{"formula": "Pt2Zn2Si", "sg": "P-3m1", "xc": "PBEsol", "electrical resistivity at 300 K [μΩ·cm]": 13}